First-principles data

Within HSE06 on r²SCAN geometries, a Zn atom (bonded to 4 O; 2.41 Å from the defect) at interstitial H (charge +1; as a hydroxyl; nearest metals Zn at 2.1 Å, Zn at 2.4 Å, In at 2.6 Å, In at 2.7 Å and Zn at 2.7 Å) in amorphous In-Zn oxide (In:Zn = 1:3) (remark: such values missed their lab check; a learned potential made the glass; includes a lasting rearrangement of the glass) is found to have a C_Q (e²qQ/h) of ⁶⁷Zn of 14.5 MHz. A Zn atom (bonded to 4 O; 2.97 Å from the defect) at an O vacancy (charge 0; the missing O was bonded to 2 In and 1 Ga; nearest metals In at 1.5 Å, Ga at 1.9 Å, Zn at 3.0 Å, In at 3.1 Å and Ga at 3.4 Å) in low-density a-InGaZnO$_{4}$ (ρ = 4.75 g/cm³) was studied in r2SCAN (remark: such values missed their lab check; a learned potential made the glass; includes a lasting rearrangement of the glass), where its C_Q (e²qQ/h) of ⁶⁷Zn equals 21.1 MHz and its η (EFG) equals 0.80. A Zn atom (bonded to 4 O; 3.19 Å from the defect) at interstitial H (charge -1; as a hydroxyl; nearest metals Ga at 2.5 Å, In at 2.5 Å, In at 2.6 Å, In at 2.7 Å and Zn at 2.8 Å) in a-In–Ga–Zn–O with cation ratio In:Ga:Zn = 1:1:4 was studied in r2SCAN (remark: such values missed their lab check; a learned potential made the glass; it may ionize in a larger cell; metals trap two of the electrons, and in HSE06 such forms are almost never as stable as charge +1; includes a lasting rearrangement of the glass), where its C_Q (e²qQ/h) of ⁶⁷Zn equals 24.8 MHz and its η (EFG) equals 0.24. Within HSE06 on r²SCAN geometries, a Zn atom (bonded to 4 O; 3.17 Å from the defect) at interstitial H (charge +1; as a hydroxyl; nearest metals Zn at 2.3 Å, Zn at 2.4 Å, Zn at 2.5 Å, Zn at 2.7 Å and Zn at 3.0 Å) in gallium zinc oxide (amorphous, 1 Ga per 5 Zn) (remark: such values missed their lab check; a learned potential made the glass; the sign means little, as η is near 1) is found to have a C_Q (e²qQ/h) of ⁶⁷Zn of 23.6 MHz. Within r2SCAN, a Zn atom (bonded to 4 O at 2.01 to 2.05 Å) in amorphous In-Ga-Zn oxide (In:Ga:Zn = 1:3:6) (defect-free, quenched sample 2) (remark: such values missed their lab check; a learned potential made the glass; the sign means little, as η is near 1) is found to have a C_Q (e²qQ/h) of ⁶⁷Zn of -15.0 MHz and a η (EFG) of 0.99. Within r2SCAN, a Zn atom (bonded to 4 O; 3.98 Å from the defect) at interstitial H (charge +1; as a hydroxyl; nearest metals Zn at 2.5 Å, Zn at 2.6 Å, In at 2.7 Å, In at 3.0 Å and Zn at 3.3 Å) in a-In–Ga–Zn–O with cation ratio In:Ga:Zn = 5:1:6 (remark: such values missed their lab check; a learned potential made the glass) is found to have a C_Q (e²qQ/h) of ⁶⁷Zn of -18.4 MHz and a η (EFG) of 0.84.